Computed values

formula & space group & theory & result \\
\hline
V3Sb4 & C2/m, no. 12 & r2SCAN meta-GGA & largest spin magnetic moment in an atom-centered sphere 2.08 Bohr magnetons \\
Cs2NiCdH6 & Fm-3m, no. 225 & r2SCAN meta-GGA & E_form -0.16 eV atom⁻¹ \\
Co3Ga2Al2 & R-3m, no. 166 & r2SCAN meta-GGA & Al quadrupolar coupling magnitude 5.90 MHz; highest Al NQR frequency 1.77 MHz \\
MnCu5Al6 & Immm, no. 71 & r2SCAN meta-GGA & resistivity × MFP, worst axis 17.3 ×10⁻¹⁶ Ω m²; transport spin polarization Pt 27 % \\